Simulation summary

We ran r²SCAN on HfZr4N5 [R-3m] and found that its E_f is -1.9 eV per atom.

We ran r²SCAN on Zr6RuBi2 [P-62m] and found that its E_f is -0.4 eV per atom.

When Ag7CuCr8Hf8S32 [Fmm2] is calculated with r²SCAN, the E_f is -1.2 eV per atom.

When Ag8Ga7AlSe8S8 [P1] is calculated with r²SCANh, the E_f is -0.7 eV per atom.